[PBE+D3(BJ)] InGaSeTe (P-6m2), Hg substituting for In, 1 in 8 (remark: doubtful): net spin moment of the cell = 0.306 μB, largest spin moment on one atom = 0.029 μB
[DFT-PBE] TiNiSi4 (R-3m, rhombohedral), Co replacing Ni, 1 out of 4 (remark: doubtful: it includes the strain energy of another functional's geometry): substitution energy = -0.47 eV
[DFT-r2SCAN] TiVO4 (Pc), neutral Ti vacancy, 36-atom cell, from the pure elements (remark: doubtful: it includes the strain energy of another functional's geometry): formation energy = 7.49 eV
[PET-OMat-S (machine-learned potential)] Cr4MnVO8 (F-43m, cubic) (remark: not the ground state): shear modulus (Hill average) = 62.76 GPa, Young's modulus (Hill average) = 165.7 GPa, highest zone-centre vibration of the computed cell = 640.0 cm⁻¹, energy of mixing from Cr2VO4 and Cr2MnO4 in the Fd-3m structure = -6.156 meV/atom, Poisson's ratio (Hill average) = 0.320, longitudinal speed of sound in a polycrystal = 7.158 km/s
[AM05] ordered Sn0.25Si0.75(1 0 0) surface (C2/m, monoclinic), H-terminated 9.9 Å slab: electron affinity = 3.60 eV
[SevenNet-l3i5 (machine-learned potential)] NaInSe2 (R-3m, rhombohedral), As replacing Se, 1 out of 14: substitution energy = 1.45 eV
[PBE+D3] Au3Cd2 (C2/m), (001) surface, 14.2 Å film (remark: doubtful: the k-mesh, or the interpolation on it, may be too coarse): density of states within about 0.2 eV of the Fermi level = 0.259 states/eV per atom
[r²SCAN+rVV10] HfGe2SiO8 (P2, monoclinic), neutral O vacancy (next to 1 Ge, 1 Hf and 1 Si), 24-atom supercell, elemental reference states (remark: doubtful: it includes the strain energy of another functional's geometry): formation energy = 6.11 eV
[DFT-PBEsol] Y4Hf3SnO14 (R-3m, rhombohedral): calculated band gap = 3.31 eV
[DFT-PBE] WGeSi (I4mm), (100) surface, 6.5 Å film: work function = 4.83 eV
[DFT-r2SCAN] wurtzite CdSe(10-10) surface, 3.8 Å thick layer: surface energy = 0.29 J/m2
[TPSS] InAlN2 (P3m1), (11-20) surface, 9.8 Å film: calculated smallest direct gap = 1.105 eV; vs expt.: Al0.5In0.5N (alloy, wurtzite, P63mc): optical gap 2.56 eV (film, sputtered on sapphire, degenerate n-type 10^20-10^21 cm-3, Burstein-Moss shifted)